| formula | symmetry | system | experiment | theory | remark | result |
|---|---|---|---|---|---|---|
| monoclinic Na₄MgGe₂Se₆ | No. 5 | Ca incorporated on the Na sublattice (site 4 of 4), 1 in 8 | - | r2SCAN | - | a 7.725 Å; b 12.07 Å; cell length c 7.147 Å; mean dopant–neighbour distance over the 6 closest atoms 2.996 Å; change in cell volume per atom 1.447 % |
| PtPd3Bi8 | R-3 | (0001) surface, 3.9 Å film | - | r2SCAN | - | surface formation energy 0.35 J/m² |
| monoclinic Hg₄Se₃S | No. 6 | - | - | PET-OMat-S+D3(BJ) (machine-learned potential) | - | average volume per atom 26.0 Å3/atom |
| monoclinic SnPtS₃Se | No. 8 | - | - | rVV10 | - | calculated band gap E_g 0.65 eV |
| Cs2Tl3Cl5 | C2/m | (100) surface, 20.0 Å film | - | HSE06 | - | calculated band gap E_g 3.84 eV |
| triclinic Li₄SnSiS₆ | No. 1 | - | - | r2SCAN | - | mixing energy relative to Li₂SiS₃ and Li₂SnS₃ in the Cc structure 2.791 meV per atom |
| cubic Mn₃Si | No. 225 | Sn incorporated on the Si sublattice, 1 in 8 | - | r2SCAN | doubtful: the cells may be in different spin or electronic states, so their differences needn't come from the stated change | a 5.702 Å; mean dopant–neighbour distance over the 8 closest atoms 2.574 Å; change in cell volume per atom 7.266 % |
| hexagonal AuCu₃ | No. 194 | neutral missing Cu atom, 24-atom cell | - | r2SCAN | - | density of states N(E) averaged over approximately E_F ± 0.4 eV 0.299 states/eV per atom |
| monoclinic Mg₂SnSiN₄ | No. 4 | As incorporated on the N sublattice (site 4 of 4), 1 in 16 | - | optB88-vdW | doubtful: it includes the strain energy of another functional's geometry | substitution energy E_sub 2.62 eV |
| monoclinic BaAuSbTe₃ | No. 11 | neutral Sb-on-Te antisite defect (next to 3 Au, 2 Ba and 1 Sb), 24-atom cell | - | r2SCAN | - | calculated gap between the highest occupied and lowest unoccupied levels 0.000 eV |
| orthorhombic BaSi₂ | No. 62 | - | band gap 1.3 eV | MS1 | - | calculated max. energy gap near E_F 1.209 eV; calculated gap between the highest occupied and lowest unoccupied levels 1.209 eV |
| hexagonal BaSr₄InAl₅ | No. 187 | Mg incorporated on the Al sublattice (3-fold site), 1 in 20 | - | r2SCAN+D3(BJ)-ATM+SOC | - | substitution energy E_sub 0.55 eV |
| UWO₄F₄ | - | free-standing 2D crystal | - | HSE06 | - | ionization potential 9.18 eV |
| monoclinic Ti₂Pt₂S₃Se₅ | No. 6 | - | - | r2SCAN+D3(BJ) | - | a 6.187 Å; b 3.574 Å; cell length c 11.31 Å |
| L12 Au₃Cu | - | Ga incorporated on the Cu sublattice, 12.5% Ga | - | PBEsol | - | density of states N(E) averaged over approximately E_F ± 0.4 eV 0.308 states/eV per atom |
| monoclinic ZnTiNb₂O₈ | No. 3 | neutral missing O atom (site 2 of 4), 24-atom cell | - | r2SCAN | - | total magnetization of the cell 2 Bohr magnetons; maximum local spin moment 0.566 Bohr magnetons |
| orthorhombic Co₅NiAl₂ | No. 38 | - | - | r2SCAN | - | calculated band gap E_g 0.00 eV |
| monoclinic ZnMoF₆ | No. 12 | free-standing 2D crystal, 1 layer | - | HSE03 | - | calculated band gap E_g 1.96 eV |
| orthorhombic Ca₇Pd₂Au₂ | No. 44 | - | - | r2SCAN | - | a 4.159 Å; b 15.43 Å; cell length c 9.515 Å; density 4.828 g/cc; mean nearest-neighbour distance 3.009 Å; minimum interatomic distance 2.934 Å |
| Ra2HgAs2 | P4/mbm | Se substituting for As, 1 in 12 | - | r2SCAN | - | a 8.653 Å; cell length c 4.628 Å; d_avg (doped site to nearest atom) 2.477 Å; change in cell volume per atom 0.081 % |
| tetragonal CuO | No. 131 | Au incorporated on the Cu sublattice, 1 in 16 | - | r2SCAN | - | substitution energy E_sub 1.57 eV |
| hexagonal Sc₂Ni₃Si | No. 194 | neutral missing Ni atom, 36-atom cell | - | r2SCAN | - | mean outward NN displacement Δr around the defect 0.011 Å; largest host-atom relaxation distance 0.050 Å |
| Rb2TcCl2I4 | C2/m | (110) surface, 12.2 Å film | - | r2SCAN | - | work function 5.45 eV |
| triclinic Cu₃AgSi₂Se₆ | No. 1 | - | - | r2SCAN | - | calculated band gap E_g 0.00 eV |
| tetragonal MgZrSb | No. 139 | (001) surface, 7.4 Å film | - | HSE12s+SOC | - | calculated band gap E_g 0.00 eV |
| rhombohedral Mg₃InAlO₆ | No. 160 | neutral missing Mg atom (site 3 of 3), 33-atom cell, from the pure elements | - | MACE-MPA-0 (machine-learned potential) | - | formation enthalpy 6.42 eV |
| tetragonal ScNi₂Al₂ | No. 129 | (100) surface, 3.8 Å film | - | r2SCAN+rVV10 | - | density of states N(E) averaged over approximately E_F ± 0.2 eV 0.625 states/eV per atom |
| orthorhombic Co₅PdHfGe₄ | No. 38 | - | - | PBEsol | - | density of states N(E) averaged over approximately E_F ± 0.4 eV 0.730 states/eV per atom; mixing energy relative to Co₆HfGe₄ and Pd₆HfGe₄ in the P-6m2 structure 23.95 meV per atom |
| rhombohedral BaAu₃Si | No. 160 | (11-20) surface, 16.9 Å film | - | r2SCAN | doubtful: the cells may differ in a second way, such as a distortion that only some of them made, so their differences needn't come from the stated change | film thickness (nucleus to nucleus) 16.18 Å; minimum interatomic distance 2.347 Å |
| monoclinic In₂Ga₂S₃Se | No. 8 | free-standing 2D crystal, 1 layer | - | r2SCAN+D3(BJ) | doubtful | conduction band minimum below the vacuum level 4.10 eV |
| trigonal K₃Na₃Bi₂ | No. 156 | (11-20) surface, 11.3 Å film | - | r2SCAN | - | surface formation energy 0.30 J/m² |
| orthorhombic V₃Ni₄Si₄ | No. 71 | neutral missing vanadium atom (6-fold site), 33-atom cell | - | PBEsol | doubtful | total magnetization of the cell 1.114 Bohr magnetons |